Simulation summary

Crystal	Symmetry	Case	Method	Remark	Result
Cl substituting for Co at the coincidence interface of Si-terminated CoSi2(111) with N-terminated WC-type TaN(0001)	-	substituting on the most compressed Co site, one solute atom per 0.86 nm², matched at 7:12 surface cells, rotated by 10.9°, TaN strained by -2.2% and -2.2%	DFT-r2SCAN	not checked against measurements; an idealized interface, with no sites tried inside the TaN; a lower structure may exist; the clean interface may be only metastable	ΔE_seg from a substitutional site in bulk CoSi2 (negative = attractive) -0.59 eV
formation of Al(SiF2CH3)(CH3)Cl from Al(CH3)2Cl and SiF2 via gas-phase insertion	-	-	ωB97M-V//ωB97X-D3(BJ)	-	reaction free energy ΔG at 300 °C and 1 bar -17.4 kJ mol⁻¹; reaction free energy ΔG at 400 °C and 1 bar -0.7 kJ mol⁻¹
polar orthorhombic hafnia	Pca21, #29	Si-Sc pair (Si_Hf–Sc_Hf), charge -2, spin 1/2, about C1 symmetry, nucleus: O with 3 Hf at 2.08 to 2.14 Å, 2.65 Å from the atom with the most spin	PBEsol on HSE06 geometries	the electron may be partly the host's own	isotropic ¹⁷O hyperfine constant A_iso -43.0 MHz; anisotropic part b of the ¹⁷O hyperfine interaction (A∥ = a_iso + 2b) -4.39 MHz; ¹⁷O quadrupole coupling constant -1.11 MHz; Voronoi spin population of the atom 0.050 electrons
amorphous InZnO_x (In/Zn = 1/1)	-	In atom (bonded to 5 O; 3.65 Å from the defect) at an O vacancy (charge +2; the missing O was bonded to 2 In and 2 Zn; nearest metals In at 2.2 Å, Zn at 2.3 Å, Zn at 2.5 Å, In at 2.7 Å and Zn at 2.9 Å)	DFT-r2SCAN	not checked against measurements; a learned potential made the glass; includes a lasting rearrangement of the glass; without the cell's charged background, about 0.2 eV higher per unit of positive charge; with the core hole its sign may differ	initial-state chemical shift of the In 1s binding energy from its mean in the defect-free film 0.35 eV; initial-state contribution to the In 1s binding energy shift, referenced to the same atom with no defect present 0.14 eV
a (001) superlattice of perovskite SrTiO3 and CaTiO3	-	1 and 3 cation planes in turn, stress-free, space group Pmc21, pseudocubic axes a ≤ b	DFT-PBEsol	not checked against measurements; omits the quantum motion that keeps real SrTiO3 non-polar	mean polar displacement Δ_Ti along a 0.005 Å; avg. Ti polar shift ∥ b 0.005 Å; c component of the average Ti polar displacement 0.000 Å; P_ion (formal charges) 0.1 μC/cm²
OH-terminated α-cristobalite SiO2(101) with 4.9 single Si-OH groups per nm²	-	band of the O-H stretch of weakly hydrogen-bonded OH bonded to Si (the lower in wavenumber of 2 such; one mode per cell) at the reacting site after the step Sn-O-H* + HfCl4 → Sn-O-HfCl3* + HCl (earlier: SnCl4 binds at O-H and loses Cl as HCl, then H2O replaces the grafted group's Cl with OH, releasing HCl (three times)), 1.6 nm² cell	r²SCAN+rVV10	the product may have lower forms	mean internuclear distance r of the bonds taking part in the stretch 0.967 Å; Cartesian spring constant between the bonded atoms along the internuclear axis 46.8 eV/Å²; H-bond length d(H···Cl) 2.40 Å
free-standing (110)-cut membrane of rutile-structured TiO2 (P42/mnm) comprising 6 cationic layers	-	2×1 cell, bare, doped with 2 N for O and 1 O vacancy per 38 Å² cell, dopants in the middle layers	one-shot HSE06 on r²SCAN+rVV10 orbitals and geometries	not checked against measurements; the k-mesh can miss a band edge	higher of the two faces' vacuum levels minus the valence band edge energy 8.25 eV; ionisation energy I measured to the lower of the slab's two vacuum levels 8.05 eV
reaction 3 WOF4(g) + 1/2 chd(g) → W(s) + 2 WF6(g) + 3 CO(g) + 2 H2(g)	-	chd: 1,3-cyclohexadiene	r²SCAN+rVV10//rev-vdW-DF2	this method missed its lab check, putting depositions too far uphill	reaction energy (electronic) 5.91 eV; ΔG_rxn (200 °C, each gas at 1 bar) 3.20 eV; ΔG_rxn (300 °C, each gas at 1 bar) 2.74 eV; ΔG_rxn (400 °C, each gas at 1 bar) 2.27 eV